Computed values

Q: What does PBEsol on HSE06 geometries give for F on O's site next to N on O's site in cubic Y2O3 (Ia-3) (charge -1, spin 1/2, about C1 symmetry, nucleus: O with 4 Y at 2.21 to 2.29 Å, 2.25 Å from the atom with the most spin) (remark: this charge is never the stable one)?
A: The ¹⁷O Fermi contact term is -12.4 MHz, the anisotropic part b of the ¹⁷O hyperfine interaction (A∥ = a_iso + 2b) is -3.02 MHz and the integrated spin magnetization in the atom's Voronoi volume is 0.060 electrons.

Task: estimate the PBEsol on HSE06 geometries result for a Co substitutional on Mg (CoMg) in cubic magnesium monoxide (Fm-3m) (charge +2, spin 1/2, about D3d symmetry, nucleus: O with 6 Mg at 2.09 to 2.12 Å, 3.62 Å from the atom with the most spin, mean of 2 alike) (remark: a mean over unlike nuclei or directions; another electronic state than HSE06's).
Answer: ¹⁷O Fermi contact term -0.15 MHz, anisotropic part b of the ¹⁷O hyperfine interaction (A∥ = a_iso + 2b) -0.31 MHz, ¹⁷O C_Q 0.00 MHz and integrated spin magnetization in the atom's Voronoi volume 0.003 electrons

Q: What does r²SCAN on HSE06 geometries give for a vacancy–Li defect pair (VO–LiGa) in β-gallium sesquioxide (C2/m) (charge -1, spin 1/2, on the O site with 3 Ga at a mean 1.91 Å and the Ga site with 6 O at a mean 2.00 Å, about C1 symmetry, nucleus: O with 4 Ga at 1.90 to 2.06 Å, 1.9 Å from the atom with the most spin) (remark: this charge is never the stable one; in a test radical the isotropic part was over 25% off the all-electron value)?
A: The ¹⁷O Fermi contact term is -40.5 MHz and the anisotropic part b of the ¹⁷O hyperfine interaction (A∥ = a_iso + 2b) is -8.27 MHz.

Task: estimate the HSE06 hybrid DFT result for Lu on Hf's site next to Si on Hf's site in monoclinic HfO2 (P21/c) (charge 0, spin 1/2, about C1 symmetry, nucleus: O with 1 Si at 1.74 Å, 1 Hf at 2.24 Å and 1 Lu at 2.85 Å, 2.12 Å from the atom with the most spin) (remark: a lower, rearranged state exists).
Answer: ¹⁷O Fermi contact term -68.2 MHz, anisotropic part b of the ¹⁷O hyperfine interaction (A∥ = a_iso + 2b) -78.3 MHz, ¹⁷O C_Q 8.35 MHz, quadrupolar asymmetry parameter η_Q 0.58, integrated spin magnetization in the atom's Voronoi volume 0.480 electrons and PAW-sphere s spin population of the atom 0.012 electrons

Q: What does DD-PBE0 on HSE06 geometries give for an Y–Si defect pair (YHf–SiHf) in zircon-type hafnium(IV) silicate (charge 0, spin 1/2, about Cs symmetry, nucleus: O with 1 Si at 1.61 Å and 2 Hf at 2.12 to 2.27 Å, 2.7 Å from the atom with the most spin, mean of 2 alike) (remark: a lower, rearranged state exists)?
A: The ¹⁷O Fermi contact term is -1.50 MHz, the anisotropic part b of the ¹⁷O hyperfine interaction (A∥ = a_iso + 2b) is -4.92 MHz and the integrated spin magnetization in the atom's Voronoi volume is 0.025 electrons.

Task: estimate the HSE06 hybrid DFT result for Al on Ge's site next to Ga on Ge's site in rutile GeO2 (P42/mnm) (charge 0, spin 1, about Cs symmetry, nucleus: O with 2 Ge at 1.86 to 1.88 Å and 1 Al at 1.87 Å, 2.62 Å from the atom with the most spin, mean of 2 alike).
Answer: ¹⁷O Fermi contact term -2.02 MHz, anisotropic part b of the ¹⁷O hyperfine interaction (A∥ = a_iso + 2b) -2.69 MHz, ¹⁷O C_Q 6.29 MHz, quadrupolar asymmetry parameter η_Q 0.74, integrated spin magnetization in the atom's Voronoi volume 0.028 electrons and PAW-sphere s spin population of the atom 0.001 electrons

Task: estimate the DD-PBE0 on HSE06 geometries result for a Si–Ca defect pair (SiAl–CaAl) in α-aluminum(III) oxide (R-3c) (charge +2, spin 1, about C1 symmetry, nucleus: O with 3 Al at 1.86 to 1.94 Å, 1 O at 2.13 Å and 1 Ca at 2.14 Å, 5.82 Å from the atom with the most spin).
Answer: ¹⁷O Fermi contact term -36.9 MHz, anisotropic part b of the ¹⁷O hyperfine interaction (A∥ = a_iso + 2b) -36.6 MHz, ¹⁷O C_Q -6.93 MHz and integrated spin magnetization in the atom's Voronoi volume 0.435 electrons

Q: What does r²SCAN on HSE06 geometries give for a H–Al defect pair (H_i–Al_Si) in tetragonal zirconium(IV) silicate (I4_1/amd) (charge -1, spin 1/2, about C1 symmetry, nucleus: O with 1 Si at 1.61 Å and 2 Zr at 2.21 to 2.22 Å, 2.22 Å from the atom with the most spin) (remark: this charge is never the stable one; in a test radical the isotropic part was over 25% off the all-electron value)?
A: The ¹⁷O Fermi contact term is 2.62 MHz and the anisotropic part b of the ¹⁷O hyperfine interaction (A∥ = a_iso + 2b) is -0.68 MHz.

Task: estimate the HSE06 hybrid DFT result for a H–Ge defect pair (H_i–Ge_La) in A-lanthanum sesquioxide (charge +1, spin 1/2, about Cs symmetry, nucleus: O with 1 H at 0.98 Å and 5 La at 2.58 to 2.85 Å, 3.28 Å from the atom with the most spin) (remark: this charge is never the stable one).
Answer: ¹⁷O Fermi contact term -14.8 MHz, anisotropic part b of the ¹⁷O hyperfine interaction (A∥ = a_iso + 2b) -3.74 MHz, ¹⁷O C_Q -7.05 MHz, quadrupolar asymmetry parameter η_Q 0.06, integrated spin magnetization in the atom's Voronoi volume 0.020 electrons and PAW-sphere s spin population of the atom 0.002 electrons

Q: What does HSE06 hybrid DFT give for Al on Sn's site next to In on Sn's site in rutile SnO2 (P42/mnm) (charge -1, spin 1/2, about Cs symmetry, nucleus: O with 1 Al at 2.06 Å, 1 Sn at 2.18 Å and 1 In at 2.31 Å, with the most spin)?
A: The ¹⁷O Fermi contact term is -51.8 MHz, the anisotropic part b of the ¹⁷O hyperfine interaction (A∥ = a_iso + 2b) is -131 MHz, the ¹⁷O C_Q is -13.6 MHz, the quadrupolar asymmetry parameter η_Q is 0.26, the integrated spin magnetization in the atom's Voronoi volume is 0.899 electrons and the PAW-sphere s spin population of the atom is 0.013 electrons.

Task: estimate the DD-PBE0 on HSE06 geometries result for a Pt substitutional on Zr (PtZr) in monoclinic zirconium(IV) oxide (P2_1/c) (charge -3, spin 1/2, about C1 symmetry, nucleus: O with 3 Zr at 2.03 to 2.25 Å, 5.02 Å from the atom with the most spin) (remark: this charge is never the stable one).
Answer: ¹⁷O Fermi contact term -2.24 MHz, anisotropic part b of the ¹⁷O hyperfine interaction (A∥ = a_iso + 2b) -0.94 MHz, ¹⁷O C_Q -0.77 MHz and integrated spin magnetization in the atom's Voronoi volume 0.007 electrons

Task: estimate the r²SCAN on HSE06 geometries result for a Mg–C defect pair (MgHf–CO) in ordered Hf0.5Zr0.5O2 (Pc) (polar orthorhombic phase, Hf and Zr in alternate (001) planes, charge -1, spin 1/2, on the O site with 2 Hf and 1 Zr at a mean 2.11 Å, about C1 symmetry, nucleus: O with 1 C at 1.40 Å, 1 Mg at 2.01 Å and 1 Zr at 2.14 Å, 1.4 Å from the atom with the most spin) (remark: in a test radical the isotropic part was over 25% off the all-electron value).
Answer: ¹⁷O Fermi contact term -25.8 MHz and anisotropic part b of the ¹⁷O hyperfine interaction (A∥ = a_iso + 2b) -19.5 MHz